DFT results

The reaction GeH3Cl(g) → GeH3* + Cl* (dissociative adsorption) at the two atoms of one dimer (bare Si and bare Si) on H-terminated Si(001)-2×1 (except at the reaction site) (calculated in a cell of 2.36 square nanometers) was studied in transition-state theory on r2SCAN+rVV10 (remark: this method missed its lab check on barriers), where its base-10 logarithm of the forward reaction rate (s⁻¹ per vacant site) for the gaseous reactant at 1 Torr and 400 °C equals 4.5, its base-10 logarithm of the forward reaction rate (s⁻¹ per vacant site) for the gaseous reactant at 1 Torr and 600 °C equals 4.0, its base-10 logarithm of the forward reaction rate (s⁻¹ per vacant site) for the gaseous reactant at 1 Torr and 800 °C equals 3.7, its base-10 logarithm of the forward reaction rate (s⁻¹ per vacant site) for the gaseous reactant at 1 Torr and 1000 °C equals 3.5, its lg(k/s⁻¹) for passage over the barrier from the adsorbed state at 400 °C equals 11.6 and its lg(k/s⁻¹) for passage over the barrier from the adsorbed state at 600 °C equals 11.8.

The reaction O-Mo(NtBu)2(NMe2)* + H2S → O-Mo(NtBu)2(SH)* + HNMe2 (co-reactant's ligand exchange; following O-H* + Mo(NtBu)2(NMe2)2 → O-Mo(NtBu)2(NMe2)* + HNMe2; the grafted Mo is bonded to one O of the surface) on α-cristobalite SiO2(101) with 4.9 single silanols per nm² (1.63 nm² cell) was studied in transition-state theory on rev-vdW-DF2//r2SCAN+rVV10 (remark: r2SCAN+rVV10 missed its lab check on barriers; the products lie above the transition state), where its log₁₀ of the rate of crossing the barrier from the gas, per free site, in s⁻¹, at p = 1 Torr and T = 100 °C equals 3.8, its log₁₀ of the rate of crossing the barrier from the gas, per free site, in s⁻¹, at p = 1 Torr and T = 200 °C equals 3.4, its log₁₀ of the rate of crossing the barrier from the gas, per free site, in s⁻¹, at p = 1 Torr and T = 300 °C equals 3.1, its log₁₀ of the rate of crossing the barrier from the gas, per free site, in s⁻¹, at p = 1 Torr and T = 400 °C equals 3.0, its log10 k (s⁻¹) for barrier crossing starting from an intermediate, 100 °C equals 4.8 and its log10 k (s⁻¹) for barrier crossing starting from an intermediate, 200 °C equals 6.3.